{"formula": "Y₆Ru₄ZnCd", "sg": "P4/mmm", "case": "uniaxial strain ε = -0.75% along [001]", "xc": "r2SCAN", "remark": "doubtful", "energy relative to the unstrained cell [meV/atom]": 0.316}
{"formula": "Y₈C₂BiPb₃", "sg": "Amm2", "case": "ε_biax = +1.6% in the (001) plane, all other strains zero", "xc": "PET-MAD-S 1.6 (machine-learned potential)", "energy relative to the unstrained cell [meV/atom]": 6.876, "mean in-plane stress, positive in tension [GPa]": 2.520}
{"formula": "LiF2H", "sg": "R-3m", "case": "+3% biaxial strain in the (11-20) plane", "xc": "LDA", "energy relative to the unstrained cell [meV/atom]": 6.427, "mean in-plane stress, positive in tension [GPa]": 4.816}
{"formula": "MnAg₂", "sg": "C2/m", "case": "under biaxial strain of +1.5% in the (010) plane", "xc": "PET-OMat-S (machine-learned potential)", "energy relative to the unstrained cell [meV/atom]": 1.555, "mean in-plane stress, positive in tension [GPa]": 0.961}
{"formula": "Ge₂STe", "sg": "R3m", "case": "under biaxial strain of +1.5% in the (0001) plane", "xc": "MACE-MPA-0 (machine-learned potential)", "energy relative to the unstrained cell [meV/atom]": 1.822, "mean in-plane stress, positive in tension [GPa]": 0.754}
{"formula": "Ca2LaInS4", "sg": "P2/m", "case": "-1.2% biaxial strain in the (001) plane", "xc": "PBEsol", "energy relative to the unstrained cell [meV/atom]": 1.705, "mean in-plane stress, positive in tension [GPa]": -0.883}
{"formula": "NaBeAs", "sg": "P6₃/mmc", "case": "under biaxial strain of +1% in the (101̄0) plane", "xc": "r2SCAN", "energy relative to the unstrained cell [meV/atom]": 1.315, "mean in-plane stress, positive in tension [GPa]": 1.107}
{"formula": "InGaZnO4", "sg": "R3m", "case": "+1.5% biaxial strain in the (10-10) plane, other dimensions held", "xc": "PET-MAD-S 1.6 (machine-learned potential)", "energy relative to the unstrained cell [meV/atom]": 6.199, "mean in-plane stress, positive in tension [GPa]": 5.491}
{"formula": "La3TiAl2O9", "sg": "P-3m1", "case": "+3% biaxial strain in the (11-20) plane", "xc": "r2SCAN", "remark": "doubtful", "energy relative to the unstrained cell [meV/atom]": 9.252}
{"formula": "In₂Ga₂BAs₅", "sg": "R3m", "case": "under biaxial strain of -4.5% in the (0001) plane", "xc": "MACE-MPA-0 (machine-learned potential)", "energy relative to the unstrained cell [meV/atom]": 39.33, "mean in-plane stress, positive in tension [GPa]": -5.865}
{"formula": "wurtzite indium mononitride", "sg": "P6₃mc", "case": "under biaxial strain of +2.25% in the (0001) plane", "xc": "SCAN", "energy relative to the unstrained cell [meV/atom]": 10.35, "mean in-plane stress, positive in tension [GPa]": 5.202}
{"formula": "La₃FeAl₂O₉", "sg": "Cmmm", "case": "uniaxial strain ε = -1.6% along [010]", "xc": "PBEsol", "remark": "doubtful", "energy relative to the unstrained cell [meV/atom]": 2.771, "uniaxial stress, positive in tension [GPa]": -5.290}